Calculated properties

formula	space group	case	method	work function [eV]
nickel germanide	-	slab model of the (001) surface, about 9 Å thick, with Si for the outermost Ge	PBE	4.36
vanadium cobalt nickel silicide VCo2NiSi2	No. 11	(010) surface plane, 3.5 Å film	r2SCAN	4.68
WPb2 intermetallic	No. 180	(0001) surface plane, 7.6 Å film	LDA	4.30
nickel monosilicide	-	slab model of the (001) surface, about 8 Å thick	LDA	4.75